Calculated properties

RuCl2(CO)3 adsorbed on Ru(0001) with an O precoverage of 7.9 nm⁻² (lateral cell area: 1.02 nm²) was studied in rev-vdW-DF2 (remark: this method missed its lab check on clean surfaces; an adsorbed state may be short-lived; it may split as it lands), where its change in adsorption energy from the clean surface (positive if weaker) equals 1.98 eV.

Rh(EtCp)(cod) adsorbed on Rh(211) precovered with 7.3 CO per nm² (1.78 nm² cell, cod: 1,5-cyclooctadiene) was studied in rev-vdW-DF2 (remark: this method missed its lab check on clean surfaces; an adsorbate's ring lies on the surface, and has nearly left its metal; an adsorbed state may be short-lived), where its change in adsorption energy from the clean surface (positive if weaker) equals 1.19 eV.